* F6FeRh [R-3, no. 148]: r2SCAN+U effective valence band density of states (300 K) 1.7e+21 per cm³, energy offset ΔE to the next same-spin valence band 0.00 eV, splitting between the highest spin-up and highest spin-down valence states 0.01 eV
* Ni2O6ScTa [R3, no. 146]: r2SCAN+U in-plane (ab) electron effective mass 5.8 m_e, m_e* along c 3.8 m_e